Computed values

rhombohedral TiAg3F7 (R3m) / r2SCAN meta-GGA / phonon free energy at 50 K 43 meV per atom / phonon free energy at 100 K 40 meV per atom / phonon free energy at 200 K 23 meV per atom / phonon free energy at 298 K -4 meV per atom / phonon free energy at 600 K -124 meV per atom / phonon free energy at 1000 K -342 meV per atom